1. HF adsorbed on hydroxylated α-Al2O3(0001) with 15.3 × 10¹⁴ bridging OH per cm², coverage 0.73 × 10¹⁴ cm⁻², molecular state: r2SCAN+rVV10 Q_Bader(adsorbate), net -0.08 e, adsorption-induced change in vacuum level, ΔE_vac 0.50 eV
2. gas-phase dissociative ionization e⁻ + ScCp3 → ScCp2⁺ + Cp + 2 e⁻: B2GP-PLYP-D3(BJ)//ωB97X-D3(BJ) (remark: not checked against measurements) 0 K thermochemical threshold energy 8.33 eV